Simulation summary

Zn₁₀Si₉As₁₂P₄Te₄ (I4̄) by r²SCANh → total magnetic moment per atom 0.00 μB/atom
CuInTe2 (I-42d) by r²SCAN+rVV10 → total magnetic moment per atom 0.00 μB/atom
NaNiVO4 (R-3) by DFT-r2SCAN → total magnetic moment per atom 0.00 μB/atom
ZnSb (Pnnm) by DFT-r2SCAN → total magnetic moment per atom 0.00 μB/atom
Po₂Te (P3̄m1) by optB86b-vdW → total magnetic moment per atom 0.00 μB/atom
Hg₂CdZnSeS₃ (P2₁) by r²SCAN+rVV10 → total magnetic moment per atom 0.00 μB/atom
MgMo₂O₇ (Pa3̄) by DFT-r2SCAN → total magnetic moment per atom 0.00 μB/atom
MnTiO₄ (Cmmm) by DFT-r2SCAN → total magnetic moment per atom 0.00 μB/atom
Tl2BaO4 (I4/m) by r²SCANh → total magnetic moment per atom 0.00 μB/atom
GeRe2O6 (Pbcn) by DFT-r2SCAN → total magnetic moment per atom 0.00 μB/atom
PbSe (Cmcm) by rev-vdW-DF2 → total magnetic moment per atom 0.00 μB/atom
TaNb₂HO₃ (P4/mmm) by DFT-r2SCAN → total magnetic moment per atom 0.00 μB/atom
thortveitite (Sc2Si2O7) (C2/m) by DFT-r2SCAN → total magnetic moment per atom 0.00 μB/atom
Sc₂InGe₂ (P4/mbm) by DFT-r2SCAN → total magnetic moment per atom 0.00 μB/atom
BiSiTe₃ (R3̄) by r²SCAN+rVV10 → total magnetic moment per atom 0.00 μB/atom
Cs₃WMoN₅ (R3c) by DFT-HSE06 → total magnetic moment per atom 0.00 μB/atom
Ti₂TaO₃ (P6̄) by DFT-r2SCAN → total magnetic moment per atom 0.00 μB/atom
Ga₂TaO₃ (P3̄1m) by r²SCAN+rVV10 → total magnetic moment per atom 0.00 μB/atom
KZnGa3P4 (R3m) by DFT-PBEsol → total magnetic moment per atom 0.00 μB/atom
TlBaO₃ (Imma) by DFT-r2SCAN → total magnetic moment per atom 0.00 μB/atom
Ca₄HfN₄ (P1̄) by DFT-r2SCAN → total magnetic moment per atom 0.00 μB/atom
Co₃Si₂O₅Cl₄ (P31m) by r²SCAN+U+rVV10 (remark: the magnetic order is undecided) → total magnetic moment per atom 0.64 μB/atom
DyZrSb (I4/mmm) by DFT-r2SCAN (remark: 4f moments left out; the magnetic order is undecided) → total magnetic moment per atom 0.07 μB/atom
NaLiBeF₄ (I4̄) by DFT-r2SCAN → total magnetic moment per atom 0.00 μB/atom
TlYHgTe₃ (Cmcm) by DFT-r2SCAN → total magnetic moment per atom 0.00 μB/atom
NaCuO2 (C2/m) by r²SCAN+rVV10 → total magnetic moment per atom 0.00 μB/atom
NaLi₅Zn₃S₆ (P31m) by DFT-r2SCAN → total magnetic moment per atom 0.00 μB/atom
Ca2GeSe3 (P-3m1) by r²SCAN+rVV10 → total magnetic moment per atom 0.00 μB/atom
Hf₃Zr₄SiO₁₆ (P4̄2m) by DFT-HSE06 → total magnetic moment per atom 0.00 μB/atom
LiCaMg4Pd (Cmcm) by DFT-PBEsol → total magnetic moment per atom 0.00 μB/atom
Zn₄SbTe₂I (I4̄2m) by DFT-r2SCAN → total magnetic moment per atom 0.00 μB/atom
RbNa2PO4 (Pna21) by DFT-r2SCAN → total magnetic moment per atom 0.00 μB/atom